Ru2PtNi in P3m1 was studied in PBEsol, where its density of states within about 0.2 eV of the Fermi level equals 1.295 states/eV per atom and its mean Fermi velocity equals 3.149 10⁵ m/s.
PdCu3InBi in P-6m2 (pressure: 8 GPa) was studied in BLYP (remark: doubtful), where its density of states within about 0.2 eV of the Fermi level equals 0.305 states/eV per atom.
AgNbP2 in R-3m was studied in PBEsol, where its density of states within about 0.2 eV of the Fermi level equals 0.372 states/eV per atom and its mean Fermi velocity equals 3.529 10⁵ m/s.
hcp Cd (ε_biax = -3% in the (10-10) plane) was studied in PBEsol, where its density of states within about 0.2 eV of the Fermi level equals 0.302 states/eV per atom and its mean in-plane stress, positive in tension equals -1.736 GPa.
TiTaGe2 in P4/mmm was studied in SCAN, where its density of states within about 0.2 eV of the Fermi level equals 0.756 states/eV per atom and its mean Fermi velocity equals 4.289 10⁵ m/s.
Within PBE, ordered Hf0.5Ti0.5N in P4/mmm is found to have a density of states within about 0.2 eV of the Fermi level of 0.395 states/eV per atom and a mean Fermi velocity of 7.619 10⁵ m/s.
Within WC, Co2NiSi6 in P-3m1 is found to have a density of states within about 0.2 eV of the Fermi level of 0.219 states/eV per atom.
MnCo3PbGa3 in R3 (ε_biax = -1% in the (0001) plane) was studied in PBEsol (remark: doubtful), where its density of states within about 0.2 eV of the Fermi level equals 0.380 states/eV per atom and its spin polarisation near the Fermi level equals -17.39 %.
NbSiC2 in P3m1 (ε_biax = +1% in the (0001) plane) was studied in PBEsol, where its density of states within about 0.2 eV of the Fermi level equals 0.349 states/eV per atom, its energy relative to the unstrained cell equals 2.272 meV/atom and its mean in-plane stress, positive in tension equals 3.396 GPa.
Within r2SCAN, ordered Si0.5Ge0.5 in P63/mmc (remark: doubtful) is found to have a density of states within about 0.2 eV of the Fermi level of 0.320 states/eV per atom and a mean Fermi velocity of 12.10 10⁵ m/s.
Within LDA, RuIr3Ni2Si3 in P3m1 is found to have a density of states within about 0.2 eV of the Fermi level of 0.680 states/eV per atom.
Within r2SCAN, CrMoN2 in Pmm2 is found to have a density of states within about 0.2 eV of the Fermi level of 0.607 states/eV per atom and a mean Fermi velocity of 3.599 10⁵ m/s.
Within LDA, PbHgSSe in P4/mmm is found to have a density of states within about 0.2 eV of the Fermi level of 0.271 states/eV per atom and a mean Fermi velocity of 6.568 10⁵ m/s.
Within PBEsol, AgPt2ScO4 in Immm is found to have a density of states within about 0.2 eV of the Fermi level of 0.633 states/eV per atom.
Within r2SCAN, Cr3Fe3Ga2C2 in P-4m2 is found to have a density of states within about 0.2 eV of the Fermi level of 0.770 states/eV per atom, a spin polarisation near the Fermi level of -23.60 % and a largest spin moment on one atom of 2.267 μB.
Within rev-vdW-DF2, PbSi3C3Sn in P3m1 (-0.8% biaxial strain in the (0001) plane) (remark: doubtful: the k-mesh, or the interpolation on it, may be too coarse) is found to have a density of states within about 0.2 eV of the Fermi level of 0.218 states/eV per atom.